Computed values

chalcopyrite CdSiP2, under biaxial strain of -1% in the (100) plane | r2SCAN+D3(BJ) | theoretical Eg^dir 1.536 eV [measured: unstrained CdSiP2 (I-42d): smallest direct gap 2.71 eV (300 K, reflectance spectra)]
B1 CaO, under +3.6% shear between [110] and [001] | PBEsol | theoretical Eg^dir 3.849 eV [measured: unstrained CaO (NaCl structure, Fm-3m): smallest direct gap 6.88 eV (2 K, at X)]
Al4SrO7 (C2/c), +2% strain along [010], no Poisson relaxation | HSE06 | theoretical Eg^dir 5.350 eV [measured: Al4SrO7 (C2/c): optical gap 5.11 eV (powder, doped with 15% Dy3+, combustion synthesis, UV absorption)]
Rb4Br3I (Cmmm) | GW (G0W0 from HSE06) | theoretical Eg^dir 6.629 eV
AlGaS2Se (Cm), uniaxially strained by -1.2% along [010] | HSE06 | theoretical Eg^dir 3.148 eV
SnCaBr4 (C2/m) | LDA | theoretical Eg^dir 2.464 eV
K2NiF6 (Fm-3m) | HSE06 | theoretical Eg^dir 4.363 eV
emplectite BiCuS2, under an applied pressure of 1.5 GPa | HSE06 | theoretical Eg^dir 1.503 eV [measured: BiCuS2 (Pnma) at ambient pressure: band gap 1.65 eV (approximate value)]
ZrSi2C3 (Imm2), on the lattice of TiSi2C3 | HSE06 | theoretical Eg^dir 1.033 eV
RaSr2Se3 (P-3m1), +2% biaxial strain in the (11-20) plane, other dimensions held | M05-2X | theoretical Eg^dir 5.466 eV
Cd2TlBO3BrCl (R3) | HSE06 | theoretical Eg^dir 4.965 eV
double antiperovskite Li6OSI2 | RS-DDH | theoretical Eg^dir 5.097 eV
PdP2O6 (Pmna), uniaxially strained by +1.5% along [100] | HLE17 | theoretical Eg^dir 1.872 eV
In2Al5As7 (I-4m2) | HSE06 | theoretical Eg^dir 1.891 eV
Li2NaKTe2 (P4mm) | HSE06 | theoretical Eg^dir 2.810 eV
half-Heusler IrTiAs (F-43m) | LDA | theoretical Eg^dir 0.727 eV